When a 2D sheet of In3Al2GaS6 is calculated with HSE06@PBE, the theoretical E_gap is 2.96 eV.
We ran DFT (PBE) on CaSc2NbO6 (No. 155) and found that its theoretical E_gap is 0.00 eV.
We ran DFT (PBE) on AgCuAl2 (No. 25) (under uniaxial strain of +3% in the [001] direction) and found that its theoretical E_gap is 0.00 eV.
We ran HSE06@PBE on BaSrHf2O6 (No. 123) (under biaxial strain of -0.75% in the (001) plane) and found that its theoretical E_gap is 5.46 eV.
When Ti2SiO6 (No. 5) is calculated with GW (G0W0 from PBE), the theoretical E_gap is 6.34 eV.
We ran rSCAN on W4Mo3 (No. 42) (under uniaxial strain of +2% in the [010] direction) and found that its theoretical E_gap is 0.00 eV.
When Y2ScNb (No. 25) is calculated with DFT (PBEsol), the theoretical E_gap is 0.00 eV.
We ran revPBE on wurtzite SnC and found that its theoretical E_gap is 0.82 eV.
We ran DFT (PBE) on CoCuSn2 (No. 164) and found that its theoretical E_gap is 0.00 eV.
When CsBiF6 (No. 148) ((0001) plane strained biaxially by +1%, remaining dimensions unchanged) is calculated with HSE06@PBE, the theoretical E_gap is 5.06 eV.
When 2H-WSe2 (at p = 6 GPa) is calculated with PBE+D3(BJ), the theoretical E_gap is 0.58 eV. In experiments on WSe2 (P63/mmc) at ambient pressure, the band gap is 1.21 eV (indirect, bulk).
When YTi4Cu3O12 (No. 204) (under uniaxial strain of +1.6% in the [111] direction) is calculated with HSE06 hybrid DFT, the theoretical E_gap is 0.00 eV.